formula & symmetry & case & method & remark & result \\
\hline
elementary step Mo(PF$_{3}$)$_{6}$* → Mo(PF$_{3}$)$_{5}$* + PF$_{3}$* on the Si-terminated tetragonal MoSi$_{2}$(112) slab bearing 3.6 CH$_{3}$ species per nm² & - & A = 1.65 nm² & RPBE//rev-vdW-DF2 & the barrier may be too high, as the path starts above the reactants' lowest state; only an estimate, as no saddle converged; the reactant is unbound in this method, so this means little & barrier height from the adsorbed reactant to the transition state 2.05 eV \\
zinc-blende GaP & F-43m & Si on Ga's site next to Si on Ga's site, in its lowest form at each charge & hybrid DFT (HSE06) & the pair may not be bound; not checked against measurements & CTL (+2/+1) referenced to the valence band edge, cell volume changed hydrostatically by -1.5% 1.703 eV; CTL (+2/+1) referenced to the valence band edge, cell volume changed hydrostatically by +1.5% 1.720 eV; (+2/+1) transition level above the valence band maximum under -2% biaxial (001) in-plane strain, for the lowest-energy orientation 1.535 eV; (+2/+1) transition level above the valence band maximum under +2% biaxial (001) in-plane strain, for the lowest-energy orientation 1.431 eV; thermodynamic transition level (+2/+1) relative to the valence band maximum, uniaxial stress along [110] giving -1% strain, energetically preferred orientation 1.629 eV; thermodynamic transition level (+2/+1) relative to the valence band maximum, uniaxial stress along [110] giving +1% strain, energetically preferred orientation 1.578 eV \\
gas-phase reaction Hf(CH3)2Cp2 + cyclo[OSiH2OSiH2OSiH2OSiH2] → Hf(OSiH2OSiH2OSiH2OSiH2(cyclo[CHCHCHCHCH]))(CH3)2Cp & - & second reactant: a molecular model of a siloxane ring of four Si; surface modeled: silica & ωB97X-D3(BJ) & - & distance in the product between the formerly bonded Hf and C atoms 5.12 Å; Hf–C Mayer bond order in the product (broken bond) 0.00; Hf-O distance in the product (new bond) 1.96 Å; Hf–O Mayer bond order in the product (new bond) 0.93; Si-C distance in the product (new bond) 1.89 Å; Si–C Mayer bond order in the product (new bond) 0.93 \\
Ti3SiC2 & P63/mmc & Re migration by the vacancy mechanism, on Si's site, paired with a vacancy of Si & RPBE on r2SCAN geometries & not checked against measurements & vacancy–solute binding energy, positive for attraction 0.01 eV \\
the reaction AlCl3* → AlCl2* + Cl* on Al/Sc-terminated Al3Sc(111) precovered with 4.3 N(CH3)2 per nm² & - & 1.16 nm² cell & optB88-vdW//rev-vdW-DF2 & the same calculation in rev-vdW-DF2 missed its lab check on clean surfaces' barriers; the saddle has no imaginary mode on a rigid slab; the surface itself rearranges & E$_{a}$,app (from the gas-phase reactant) -1.10 eV \\
Pd$_{2}$Al$_{3}$ & P-3m1, #164 & free-standing 0.44 nm diameter [10-10] nanowire, 7 atoms/cell, cell formula Al$_{4}$Pd$_{3}$ & DFT (r2SCAN) & partly reconstructed from the ideal cut; magnetic here, unlike the bulk, perhaps spuriously; another spin state competes & density of states at the Fermi level 0.313 states/(eV atom) \\
V2N & P-31m & Pt on V's site, rich limits set by the pure elements or spontaneous vacancies, ignoring other compounds & RPBE on r2SCAN geometries & not checked against measurements & defect formation energy of dissolved Pt, V-rich chemical potentials, bulk Pt reference 2.98 eV; defect formation energy of dissolved Pt, N-rich chemical potentials, bulk Pt reference 1.71 eV \\
reactant complex of the gas-phase abstraction TiCpCl3 + GeH3 → TiCpCl2 + GeH3Cl & - & spin doublet & ωB97X-D3(BJ) & - & ΔS with respect to the free reactants at 298 K and 1 bar -131.4 J/(mol K); Hirshfeld partial charge summed over the first reactant's atoms 0.03 e; α minus β electron population on the first reactant's atoms 0.05 \\
hexagonal La2O3 & P-3m1 & Hf on La's site next to interstitial H, charge +2, on the O site with 4 La at 2.37 to 2.45 Å, atom: O with 1 H at 0.99 Å, 5 La at 2.53 to 2.96 Å and 2 O at 2.64 to 2.88 Å, 1.0 Å from the defect & HSE06 ΔSCF on r2SCAN geometries & such values missed their lab check & O 1s XPS chemical shift vs. the equivalent site in the defect-free crystal 2.43 eV; O 1s core-level shift with respect to the site-averaged pristine bulk value 2.17 eV \\
Sn_6 cluster on the clean GaAs(110) surface & - & without surface reaction & HSE06+D3(BJ)//r2SCAN+rVV10 & the same calculation in r2SCAN+rVV10 missed its lab check; the flat form isn't level & flat-lying to heaped or upright conversion energy 0.39 eV \\
Zn substituted for one Si atom 0.3 Å below the Si-terminated C49-TiSi$_{2}$(021) surface & - & a < c < b axis convention & rev-vdW-DF2 & the real surface would probably be partly covered by its own adatoms & height h of Zn above the top atoms of the bare surface -0.29 Å; off-centre displacement of the zinc atom 0.30 Å; Zn–Si NN distance 2.56 Å; Zn–Ti NN distance 2.70 Å; net Bader charge of Zn -0.07 e; maximum host-atom displacement 0.13 Å \\
c-boron nitride & - & silver on the boron site ($\mathrm{Ag_{B}}$) & hybrid DFT (HSE06) & this charge state isn't settled & r$_{min}$(Ag–N), charge state q = -2 1.94 Å; displacement of Ag from the lattice site in charge state -2 0.01 Å \\
amorphous SiO$_{2}$ at a free-OH density of 1.4 nm⁻² & - & reaction Si(hfac)* + Hhfac(g) → Si(hfac)2* + H* (on O) at a top Si atom (originally bonded to 4 O), cell area 1.45 nm² & ωB97M-V//r2SCAN+rVV10 & not checked against measurements; a state may be metastable; another Si also takes a fifth neighbour, which the equation doesn't show; crowded by its periodic images; one patch of a glass that a learned potential made; the site is in a strained three-membered ring; the surface is metastable, as it has a lower form & reaction energy of ligand uptake -0.95 eV \\
2H-stacked MoTe$_{2}$ (P63/mmc) in which selenium substitutes for 1% of the tellurium atoms (impurity density 2.6×10²⁰ cm⁻³) & - & periodically doped bulk layered solid, neutral dopants, cell held at the pristine r2SCAN+rVV10 size and shape, no spin-orbit interaction & LAK on r2SCAN+rVV10 geometries & not checked against measurements & separation of the K conduction valley above the conduction band edge in the pristine host 0.171 eV; Δ(E_K − E$_{CBM}$) of the conduction valley at K on doping -0.010 eV; energy of the K valence-band valley below the valence-band maximum in the undoped host 0.025 eV; change in the K-point valence valley depth below the VBM due to doping 0.007 eV \\
In/Ta co-substituted anatase TiO$_{2}$ with 1 In and 1 Ta on the Ti sublattice per 16 f.u. & - & lowest-energy config. found, stress = 0, SG Pm, ideal anatase axes a ≤ b & DFT (PBEsol) & the same calculation in r2SCAN+rVV10 missed its lab check; functionals disagree on whether it's polar; the cell is polar, so this may be a frozen ferroelectric's response & soft phonon frequency for polarization along a 81 cm^-1; soft-mode frequency ω$_{s}$ in the b direction 78 cm^-1; soft phonon frequency for polarization along c 301 cm^-1; soft-mode share of the a-axis lattice permittivity 0.10; fraction of the b-axis ionic permittivity due to the soft mode 0.19; relative contribution of the soft mode to the lattice dielectric constant along c 0.28 \\
B$_{2}$H$_{6}$ adsorbate on a hydroxylated monoclinic HfO$_{2}$(001) surface with a bridging OH coverage of 7.6 per nm² & - & associative (non-dissociative) adsorption at 0.95 nm⁻² & rev-vdW-DF2//r2SCAN+rVV10 & not checked against measurements; at best metastable, as a reacted form is lower in r2SCAN+rVV10 & E$_{ad}$ (negative values indicate attraction to the surface) -0.35 eV \\
elementary step SiI$_{3}$OCH$_{3}$* → SiI$_{2}$OCH$_{3}$* + I* on the Si-terminated (210) surface of HfSi (cell with b < c < a) & - & - & RPBE//rev-vdW-DF2 & an adsorbate has partly split; it probably has a faster way to split & barrier height from the adsorbed reactant to the transition state 0.07 eV \\
Al-terminated NiAl(100) slab carrying adsorbed Ni(CH$_{3}$CH(CH$_{2}$)NCHCHNCH(CH$_{3}$)CH$_{3}$) & - & - & rev-vdW-DF2 & - & longest intra-adsorbate C-N bond length 1.51 Å \\
hydroxylated rutile SnO$_{2}$(110) with 4.7 terminal OH and 4.7 μ-OH per nm² & - & reaction O-H* + GaCl3 → O-GaCl2* + HCl (first ligand exchange), surface supercell of 1.29 nm² & r2SCAN+rVV10 & sensitive to the slab's thickness & ZPE contribution to the saddle-point energy relative to the separated reactants -0.11 eV; ZPE correction to the reaction energy, separated reactants → separated products -0.10 eV \\
amorphous indium-gallium oxide (3:1 In:Ga) & - & In atom (bonded to 6 O; 2.41 Å from the defect) at interstitial H (charge +1; as a hydroxyl; nearest metals In at 2.4 Å, In at 2.4 Å, In at 2.8 Å, In at 2.9 Å and In at 2.9 Å) & HSE06 on r2SCAN geometries & such values missed their lab check, which had only other elements; a learned potential made the glass & ¹¹⁵In quadrupole coupling C_Q (eQV_zz/h) 217 MHz \\
hafnium carbide & Fm-3m, #225 & $\mathrm{Si_{i}}$ migration & RPBE on r2SCAN geometries & not checked against measurements & E$_{m}$ (3D) 2.30 eV; solution energy at the highest saddle point, relative to bulk Si 7.78 eV \\
bare tetragonal SrTiO3(001), TiO2-ended & - & ordered monolayer of the thiol C10H5F17S (R-SH → RS* + H*, R = 1H,1H,2H,2H-perfluorodecyl, H* on a surface anion) & r2SCAN+rVV10 on rev-vdW-DF2 geometries & not checked against measurements; a small difference, which magnifies errors & differential reaction energy per molecule from 1.65 to 2.20 molecules/nm² (negative = favorable) -0.8 eV; differential reaction energy per molecule from 2.20 to 3.30 molecules/nm² (negative = favorable) -1.8 eV \\
F$_{2}$/Ni(111), clean surface & - & coverage 1.20 per nm², reacted: split into 2 × F (on Ni), 1 F-F bond opened & r2SCAN+rVV10 & - & net Bader charge of the original adsorbate species -1.38 e; change in surface work function due to the adsorbate 0.34 eV; adsorbate magnetic moment, Hirshfeld spin analysis, magnitude 0.18 μ_B \\
alpha-alumina & - & defect pair of chlorine on the oxygen site and hafnium on the aluminum site ($\mathrm{Cl_{O}}$–$\mathrm{Hf_{Al}}$), ground-state configuration in each charge state & hybrid DFT (HSE06) & the pair may not be bound; not checked against measurements & relaxation volume in charge state +2 with the Fermi level at the valence band maximum 21.4 Å³; relaxation volume at charge +2, Fermi level at the bottom of the conduction band 37.8 Å³; rate of change of the formation energy with equibiaxial tensile strain in (001), charge +2, Fermi level at the top of the valence band -419 meV/%; dE_f/dε for uniaxial stress ∥ [100] (ε > 0 in tension, q = +2, E$_{F}$ = E$_{VBM}$, min. over orientations) -182 meV/%; max ∂E$_{form}$/∂ε for [100] uniaxial stress, tension positive, maximum taken over orientations, charge state q = +2, ε$_{F}$ = VBM -127 meV/% \\
Sr-doped polar orthorhombic Hf$_{0.5}$Zr$_{0.5}$O$_{2}$ (Pca2₁) with Sr on 3.12% of cation sites and charge-compensating vacancies on 1.56% of O sites & - & (001) epitaxial film, biaxial strain of -1%, alloy modelled by one Zr$_{16}$Hf$_{15}$SrO$_{63}$ SQS, spatially uniform switching by oxygen transit through the metal planes, via Pbcm & DFT (PBEsol) & not checked against measurements & activation barrier for ferroelectric switching 143.6 meV per formula unit; reaction energy of polarization switching, E$_{final}$ − E$_{initial}$, without dopant rearrangement 0.6 meV per formula unit; c-axis spontaneous polarization, half the polarization change on switching 64.5 μC/cm² \\
short-circuited metal-insulator-metal stack (metal: Mo(110), insulator: wurtzite Al$_{0.67}$Sc$_{0.33}$N(0001)) & - & 8 cation planes thick, ordered alloy with zigzag chains of the rarer cation, bcc Mo strained to fit the film, single domain, with Y in place of all the outermost cations at its top interface, polarized away from the top interface & TASK on r2SCAN+rVV10 geometries & not checked against measurements; carriers spilled into the film in r2SCAN+rVV10, so barriers and fields reflect a pinned band edge, not the interface & Φ$_{n}$(top interface) − Φ$_{n}$(stoichiometric top interface) -1.77 eV \\
gaseous SnH2(NH2)2 & - & name: diamidodihydridotin & binary-encounter-Bethe (BEB) theory on G0W0 levels//ωB97X-D3(BJ) & not checked against measurements & Maxwellian EII rate coefficient at kT_e = 2 eV 3.2e-16 m³/s; Maxwellian EII rate coefficient at kT_e = 3 eV 2.5e-15 m³/s; Maxwellian EII rate coefficient at kT_e = 5 eV 1.6e-14 m³/s; Maxwellian EII rate coefficient at kT_e = 10 eV 7.9e-14 m³/s \\
surface reaction CH$_{3}$CH(CH$_{3}$)OH_ads → CH$_{3}$CH(CH$_{3}$)O_ads + H_ads on Ru(0001) with 2.9 × 10¹⁴ cm⁻² of preadsorbed PF$_{3}$ & - & A = 1.02 nm² & optB88-vdW//rev-vdW-DF2 & the same calculation in rev-vdW-DF2 missed its lab check on clean surfaces' barriers; any barrier to entering the layer is left out & E$_{a}$,app (from the gas-phase reactant) -0.38 eV \\
the aqueous cleavage of the Si-O bond of SiF3-OSiH3 (a cluster model of SiO2) by water & - & 2 further explicit waters, in pure water, associative path & ωB97M-V/SMD//B3LYP-D4 & this method missed its lab check; no saddle was found, so a constrained structure stands in for it & Gibbs energy of activation Δ‡G for TS1 measured from the isolated reactants (formation of the Si-O bond, 25 °C) 22.1 kJ mol⁻¹ \\
normal As–As bond in the vicinity of the In$_{0.5}$Ga$_{0.5}$As(001)/Al$_{2}$O$_{3}$ interface (In$_{0.5}$Ga$_{0.5}$As with As termination) & - & 1.2 Å into the In0.5Ga0.5As from interface 1, the upper As-terminated (001) face of In0.5Ga0.5As against Al2O3, total charge 0, reaction: among the atoms of As-As + NH3, a step that breaks As-Al, O-Al and N-H and forms As-H & hybrid DFT (HSE06) & one path at one site in one model; the reactants have a lower arrangement; not checked against measurements & initial-state energy, E$_{IS}$, with the lone neutral site and NH$_{3}$ in the gas phase as the energy zero -0.03 eV \\
orthorhombic Sb2Se3 & Pnma & Ta on Sb's site, on the 4c site with 5 Se neighbours at a mean 2.84 Å & hybrid DFT (HSE06) & spin-orbit coupling matters here, and is left out; less sure for a partly filled d or f shell & trap level E$_{t}$ − E$_{v}$ (+2/+1) 1.05 eV; trap depth E$_{c}$ − E$_{t}$ (+2/+1) 0.40 eV \\
silicon-I & - & defect pair of substitutional zinc and interstitial hydrogen ($\mathrm{Zn_{Si}}$–$\mathrm{H_{i}}$), ground-state configuration in each charge state & DD-r2SCAN & - & relaxation volume of the defect with charge 0 10.0 Å³; lowest (most negative or least positive) strain derivative of the formation energy among defect orientations, (001) biaxial tension, q = 0 -83 meV/%; max. slope of formation energy vs. (001) biaxial tensile strain across orientational variants of the defect, charge 0 -75 meV/%; minimum ∂E$_{form}$/∂ε over orientations, uniaxial tension along [110] with lateral relaxation, charge state 0 -69 meV/%; highest slope of formation energy vs. tensile strain among defect orientations, uniaxial stress along [110], charge 0 -2 meV/% \\